Simulation summary

Compound & Space group & System & Method & net magnetic moment μ [μ_B/atom] \\
\hline
hexagonal I$_{3}$KMn & P6$_{3}$/mmc & - & TPSS & 0.00 \\
monoclinic CCrNTi & Cm & - & SCAN & 0.00 \\
monoclinic HfO$_{4}$V & P2$_{1}$ & +3% biaxial strain in the (010) plane, other dimensions held & PBE & 0.17 \\
titanium molybdenum rhenium sulfide (TiMo2ReS8) & P3m1, trigonal & - & rev-vdW-DF2 & 0.04 \\